Cu (fcc) sigma-3 (111)[1-10] symmetric tilt grain boundary containing Br, areal solute density 1/0.66 nm⁻²
functional: RPBE
remark: only its sign in r2SCAN was checked against measurements
Rice-Wang embrittlement energy per solute atom, signed negative for embrittlers and positive for cohesion enhancers, solute not redistributed after cleavage: -3.14 eV

RuAl(110)/O-terminated α-quartz SiO2(0001) coincidence interface with W substituted on Ru sites, solute coverage 1 atom per 1.26 nm², 10:6 coincidence cell, 0° rotation, SiO2 strained 1.1% and -1%
functional: DFT (r2SCAN)
remark: this method missed its lab check; an idealized interface, with no sites tried inside the SiO2; the partner has distorted; may not be fully relaxed; the host has moments that may be an artifact; the interface was relaxed in a higher electronic state; the conductor would break within itself first; the fracture surfaces are metastable; the bare oxygen-rich face may have a lower form
solute-induced change in the work of separation per solute atom in the Rice-Wang model, solute on the RuAl side after fracture (negative = embrittling): 0.23 eV
change in ideal work of separation per unit area on solute segregation, solute remaining on the RuAl surface: 0.03 J/m²

IrAl (CsCl prototype), Σ5 (310)[001] symmetric tilt GB, Mo on Ir site, areal solute density 1/0.85 nm⁻²
functional: RPBE
remark: not checked against measurements
change in Griffith work of interfacial separation per solute atom (Rice-Wang, negative if embrittling), solute at the energetically preferred site on either fracture surface: 0.57 eV

Sb at the Σ3 (111)[1-10] symmetric tilt grain boundary in bcc Mo, one solute atom per 0.69 nm²
functional: RPBE
remark: only its sign in r2SCAN was checked against measurements
change in Griffith work of interfacial separation per solute atom (Rice-Wang, negative if embrittling), solute at the energetically preferred site on either fracture surface: -1.98 eV

aluminum substituting for cobalt at the coincidence interface between Si-terminated CoSi2(111) and Ru(0001), one solute atom per 0.86 nm², with Ru strained 2% and 2% to fit a 7:13 surface-cell match at 5.2° rotation
functional: DFT (r2SCAN)
remark: this method missed its lab check; an idealized interface, with no sites tried inside the Ru; the conductor would break within itself first
Rice-Wang strengthening energy per solute atom (positive = strengthening, negative = embrittling), solute remaining on the Ru surface: 0.26 eV
change in the Griffith work of interfacial separation due to the solute (solute on the Ru fracture surface): 0.05 J/m²

Zr-segregated Mo(110)/TiN(001) coincidence interface, solute coverage 1 atom per 0.84 nm², 12:10 coincidence cell, 26.2° rotation, TiN strained -1.9% and -4.1%
functional: RPBE
remark: the same calculation in r2SCAN missed its lab check; an idealized interface, with no sites tried inside the TiN; the fracture surfaces are metastable
Rice-Wang strengthening energy per solute atom (positive = strengthening, negative = embrittling), solute remaining on the Mo surface: -0.32 eV

NiAl (CsCl prototype), Σ5 (210)[001] symmetric tilt GB, W on Al site, areal solute density 1/0.73 nm⁻²
functional: DFT (r2SCAN)
remark: not checked against measurements; the host has moments that may be an artifact
Rice-Wang embrittlement energy per solute atom, signed negative for embrittlers and positive for cohesion enhancers, solute not redistributed after cleavage: 1.15 eV
solute-induced change in work of separation, without solute migration to a more stable surface site: 0.25 J/m²
as-cleaved fracture-surface segregation energy relative to substitutional solute in bulk NiAl (negative = attractive): 0.22 eV

Cu at the Σ9 (114)[1-10] symmetric tilt grain boundary in bcc W, one solute atom per 0.85 nm²
functional: RPBE
remark: only its sign in r2SCAN was checked against measurements
Rice-Wang embrittlement energy per solute atom, signed negative for embrittlers and positive for cohesion enhancers, solute not redistributed after cleavage: -1.03 eV

tantalum substituting for scandium at the Σ3 (112)[1-10] symmetric tilt grain boundary in L1_2 Al3Sc, areal solute density 1/1.64 nm⁻²
functional: RPBE
remark: not checked against measurements; the cut leaves faces that lie above the crystal's plain ones
change in Griffith work of interfacial separation per solute atom (Rice-Wang, negative if embrittling), solute at the energetically preferred site on either fracture surface: -0.03 eV

Al substitution for Ta at the (11-21) TB in WC-type TaN, areal solute density 1/0.66 nm⁻²
functional: DFT (r2SCAN)
remark: not checked against measurements; the host has moments that may be an artifact
change in Griffith work of interfacial separation per solute atom (Rice-Wang, negative if embrittling), solute at the energetically preferred site on either fracture surface: -2.41 eV
change in work of separation per unit area (solute at its most stable site on either fracture surface): -0.59 J/m²
fracture-surface segregation energy, lowest over the sites of both surfaces, relative to substitutional solute in bulk TaN (negative = attractive): -3.84 eV

Ni at the Ru(0001)/TiN(111) coincidence interface with N-terminated TiN, solute coverage 1 atom per 1.01 nm², 16:13 coincidence cell, 13.9° rotation, TiN strained 0.3% and 0.3%
functional: DFT (r2SCAN)
remark: this method missed its lab check; an idealized interface, with no sites tried inside the TiN
Rice-Wang strengthening energy per solute atom (positive = strengthening, negative = embrittling), solute remaining on the Ru surface: 0.11 eV
change in the Griffith work of interfacial separation due to the solute (solute on the Ru fracture surface): 0.02 J/m²

Ag substituting for Al at the Σ3 (112)[1-10] symmetric tilt grain boundary in CsCl-type RhAl, one solute atom per 0.87 nm²
functional: DFT (r2SCAN)
remark: not checked against measurements
change in Griffith work of interfacial separation per solute atom (Rice-Wang, negative if embrittling), solute at the energetically preferred site on either fracture surface: -0.30 eV
change in work of separation per unit area (solute at its most stable site on either fracture surface): -0.06 J/m²
fracture-surface segregation energy, lowest over the sites of both surfaces, relative to substitutional solute in bulk RhAl (negative = attractive): -0.72 eV

interfacial Ni in the Ru(0001)/Ti(0001) coincidence cell, one solute atom per 1.01 nm², with Ti strained 2.2% and 2.2% to fit a 16:13 surface-cell match at 13.9° rotation
functional: RPBE
remark: the same calculation in r2SCAN missed its lab check; an idealized interface, with no sites tried inside the Ti; the conductor would break within itself first
Rice-Wang strengthening energy per solute atom (positive = strengthening, negative = embrittling), solute remaining on the Ti surface: -0.08 eV

sulfur at the coincidence-lattice interface between the (110) face of Mo and the (0001) face of Ti, one solute atom per 1.05 nm², with Ti strained 1.4% and -0.6% to fit a 15:14 surface-cell match at 0.4° rotation
functional: RPBE
remark: the same calculation in r2SCAN missed its lab check; an idealized interface, with no sites tried inside the Ti; the partner has distorted; a lower, rearranged form isn't counted; the host has moments that may be an artifact
Rice-Wang strengthening energy per solute atom (positive = strengthening, negative = embrittling), solute remaining on the Ti surface: -1.54 eV

Ga at the Cu(111)/TiN(111) coincidence interface with N-terminated TiN, solute coverage 1 atom per 0.66 nm², 4:3 coincidence cell, 30° rotation, TiN strained -2.4% and -2.4%
functional: DFT (PBEsol)
remark: the same calculation in r2SCAN missed its lab check; an idealized interface, with no sites tried inside the TiN
Rice-Wang strengthening energy per solute atom (positive = strengthening, negative = embrittling), solute remaining on the Cu surface: -0.47 eV

Nb at the symmetric [1-210] tilt grain boundary with (10-13) boundary plane in hcp Ru, areal solute density 1/0.67 nm⁻²
functional: DFT (PBEsol)
remark: only its sign in r2SCAN was checked against measurements
change in Griffith work of interfacial separation per solute atom (Rice-Wang, negative if embrittling), solute at the energetically preferred site on either fracture surface: 0.01 eV